Calculated properties

harmonic transition-state theory on r2SCAN+rVV10//rev-vdW-DF2 gives CH2CH2I(a) → CH2CHI(a) + H(a) on the Ir(111) facet (remark: the same calculation in rev-vdW-DF2 missed its lab check on barriers) a log10(k_f/s⁻¹) at 200 °C of 1.5, a log10(k_f/s⁻¹) at 300 °C of 3.6, a log10(k_f/s⁻¹) at 400 °C of 5.1 and a base-10 logarithm of the per-site reverse rate constant in s⁻¹ at 300 °C and unit coverages of 2.6. ωB97M-V//ωB97X-D3(BJ) predicts that the gas-phase dissociation AlCl3(CO)⁻ → AlCl2(CO)⁻ (as loosely held pieces) + Cl (remark: not checked against measurements) has a dissociation energy at 0 K of 4.51 eV. r2SCAN + Boltzmann transport with a constant mean free path gives Y2BiO2 [I4/mmm] (at the r2SCAN equilibrium geometry) (remark: not checked against measurements) a three-axis average of the transverse orbital MR at a field-mean free path product of 100 T nm of 0.52 %, a three-axis average of the transverse orbital MR at a field-mean free path product of 1000 T nm of 21 %, a longitudinal Lorentz-force magnetoresistance Δρ/ρ_0 (three-axis mean, B × mean free path = 100 T nm) of 0.18 % and a longitudinal Lorentz-force magnetoresistance Δρ/ρ_0 (three-axis mean, B × mean free path = 1000 T nm) of 4.9 %. HSE gives As at an interstitial site in o-hafnium dioxide [Pca21] (in the most stable geometry along its diffusion pathway) (remark: a rival form or path lies close; not checked against measurements) a relaxation volume ΔV_rel of the -1 charge state, Fermi energy at the valence band edge of 22.4 Å^3 and a relaxation volume in charge state -1 with the Fermi level at the conduction band minimum of 21.0 Å^3. r2SCAN + a Boltzmann size-effect model gives cubic Laves phase CuBe2 ((001)-oriented single crystal, current in the (001) plane at 90° to [110], completely diffuse boundary scattering at the surfaces) (remark: not checked against measurements; its bulk resistivity comes from a calculation that missed its lab check) a ρ_film (5 nm, 295 K) of 17.2 μΩ·cm, a ρ_film (10 nm, 295 K) of 11.4 μΩ·cm and a ρ_film (20 nm, 295 K) of 8.19 μΩ·cm. GGA-PBEsol predicts that TaIrSi [Pnma] (r2SCAN-relaxed structure, b < a < c) has an a-axis ρ₀λ figure of merit in the constant-mean-free-path approximation of 50.1 ×10⁻¹⁶ Ω m², a ρ₀λ product along b (constant mean free path approximation) of 33.7 ×10⁻¹⁶ Ω m², a (ρ₀λ)_c, constant mean free path of 57.3 ×10⁻¹⁶ Ω m² and a constant-mean-free-path ρλ (harmonic mean over the three principal axes) of 44.8 ×10⁻¹⁶ Ω m². r²SCAN predicts that Mg-for-Ti substitution at the (011) twin interface in TiSi2 with the C54 structure (substituting on the most compressed Ti site, one solute atom per 1.13 nm², with a the shortest axis and c the longest) (remark: not checked against measurements) has a solute segregation energy, referenced to a substitutional site in bulk TiSi2 (negative values favour segregation) of 0.11 eV. r²SCAN gives Al on Y's site next to interstitial H in cubic Y2O3 [Ia-3] (in its lowest form at each charge) (remark: not checked against measurements) a lowest principal elastic dipole moment at charge +1 and E_F = E_v (positive sign: defect expands the lattice) of -11.0 eV, a median eigenvalue of P_ij for q = +1 and E_F = E_v (positive = lattice expansion) of -9.3 eV and a maximum eigenvalue of the elastic dipole tensor P_ij for q = +1 and E_F = E_VBM (positive = expansive) of -1.6 eV. RPBE ΔSCF on r2SCAN+rVV10 geometries predicts that a surface Ta atom (bonded to 5 N, and to Si of the adsorbate; 0.5 Å below the adsorbate-free surface's top heavy atom; one of 2 alike) beside reacted Si2H6 (split into 2 × SiH3 (on Ta)) on clean, distorted cubic TaN(100) surface (adsorbed at a surface density of 0.65 × 10¹⁴ per cm²) (remark: its lab check passed, but had no case like this; the thin slab distorts; the surface is metastable, as it has a lower form; the slab is probably too thin, so it may be 0.4 eV off; other products may be lower) has a Ta 4f7/2 core-level shift with respect to the substrate line of -0.45 eV. r2SCAN-D4//ωB97X-D3(BJ) predicts that the reaction Mo(CO)(PH3)(g) → Mo(CO)(g) + PH3(g) (remark: not checked against measurements; a ground state's spin is unsure; the neutral has a lower form) has an energy required to break the bond at T = 0 K of 1.15 eV. rev-vdW-DF2 predicts that adsorbed NO on the Al-terminated (001) surface of θ-CuAl2 (1.46 nm² surface supercell) (remark: at best metastable in rev-vdW-DF2) has a surface work function at 0.7 adsorbates/nm² of 4.41 eV and a Δq_Bader per adsorbate (mean, negative for electron gain) at 0.7 nm⁻² of -2.28 e. PBE0-D3(BJ)/SMD//B3LYP-D4 predicts that neutral aqueous hydrolysis of the Si–O linkage in a Si(NHSiH3)2(OH)-OSiH3 cluster representing silicon oxynitride (associative route in pure H₂O, 3 explicit waters in addition to the reactants) (remark: this method missed its lab check; the change with temperature is unreliable) has a log₁₀(k_TST/s⁻¹) per bond (pure H₂O, 80 °C) of -0.8 and a log₁₀(k_TST/s⁻¹) per bond (pure H₂O, 160 °C) of -0.2. PBEsol on rescaled r2SCAN geometries (VASP) predicts that Si_Ge at the (0001) I3 (T2) stacking fault in germanium [P63/mmc] (charge state 0) (remark: not checked against measurements) has a segregation energy at the site closest to the fault plane (negative = bound) of 0.009 eV and a segregation energy at the lowest-energy site near the fault (negative = bound) of -0.009 eV. r2SCAN+rVV10 gives SF6 adsorbate on a clean RuAl(110) substrate (undissociated, 1.00 molecules/nm²) (remark: at best metastable, as a reacted form is lower in r2SCAN+rVV10) a d_min(F_ads···Ru_surf), nonbonded of 3.02 Å and a maximum change in S–F bond length upon adsorption of 0.010 Å. RPBE predicts that titanium aluminum carbide 312 MAX phase (remark: not checked against measurements) has a S_F, summed over both spins of 15.2 Å⁻², a Fermi velocity averaged over the Fermi surface of 4.17 ×10⁵ m/s and a density of states at the Fermi level of 0.322 states/(eV atom). B2GP-PLYP-D3(BJ)//ωB97X-D3(BJ) predicts that the gas-phase dissociation SiHBr2I → SiBr2I + H (remark: not checked against measurements) has an energy required to break the bond at T = 0 K of 3.54 eV.